Computed values

According to r²SCAN on r²SCAN+rVV10 geometries, an unsupported (111) nanosheet comprising 6 cationic layers of orthorhombic Pca21-Hf0.5Zr0.5O2 (polar axis c, Hf and Zr in alternate planes, 1×2 cell, with 2 × (OH⁻ added on the positive face and H⁺ added on the negative face), doped with 2 Y for Hf and 1 O vacancy per 91 Å² cell, dopants in the outermost cation layer at the polarization's negative face) (remark: the same calculation in r2SCAN+rVV10 missed its lab check; includes a lasting rearrangement of the host) has a segregation energy of Y dopants from mid-film sites (negative if energetically favourable) of -1.360 eV per Y. At the r²SCAN on r²SCAN+rVV10 geometries level, an unsupported 6-cation-layer HfO2 (111) slab cleaved from the monoclinic P21/c phase (bare, doped with 2 Y for Hf and 1 O vacancy per 49 Å² cell, dopants in the second cation layer) (remark: the same calculation in r2SCAN+rVV10 missed its lab check) shows a segregation energy of Y dopants from mid-film sites (negative if energetically favourable) of -0.586 eV per Y.